First-principles data

| Formula | Case | Method | Remark | Result |
|---|---|---|---|---|
| hcp Ru(0001)/TiN(001)/hcp Ru(0001) sandwich with 2 atomic layers of rock-salt TiN | lowest layer named first, shared in-plane supercell holding 16:11:16 surface cells, peak strain 2.1%, angle between close-packed rows across the lower interface 4°, across the upper 4° | r2SCAN | an idealized interface | upper-interface interlayer spacing, TiN–Ru 2.28 angstrom; smallest nitrogen-ruthenium distance between the TiN and the upper Ru 2.21 angstrom; smallest titanium-ruthenium distance between the TiN and the upper Ru 2.41 angstrom |
| antipolar Pbca phase of Hf0.5Zr0.5O2 with Ni substituted on 6.25% of the cation sites and 3.12% of the O sites vacant for charge compensation | cell and ions relaxed to zero stress, single Hf15Zr15Ni2O62 SQS cell | r2SCAN+rVV10 | not checked against measurements | relative energy with respect to the ferroelectric Pca2_1 phase -9.6 meV per formula unit |
| a-InZnO (In:Zn = 1:1) | In atom (neighbours O at 2.11, 2.11, 2.18 and 2.20 Å; H at 1.86 Å; nearest metal Zn at 3.03 Å; 1.86 Å from the defect) at an O vacancy holding one H (charge +1; as H on metal; the missing O was bonded to 2 In and 1 Zn; nearest metals Zn at 1.9 Å, In at 1.9 Å, In at 2.1 Å, Zn at 3.4 Å and Zn at 3.5 Å) | LAK on r2SCAN geometries | such values missed their lab check, which had only other elements; a learned potential made the glass | quadrupole coupling constant C_Q of ¹¹⁵In -159 MHz; quadrupolar asymmetry parameter ηQ 0.47 |
| cation-codoped polar orthorhombic ZrO2 containing Gd (6.25% of cation sites) and Ta (6.25% of cation sites) | zero stress, single Zr28Gd2Ta2O64 SQS cell, homogeneous polarization switching with polar and spacer layers interchanged | r2SCAN | not checked against measurements | polarization reversal barrier 32.1 meV per formula unit; reaction energy of polarization switching, E_final − E_initial, without dopant rearrangement -2.4 meV per formula unit; ½ΔP on switching, c-axis component 51.0 μC/cm² |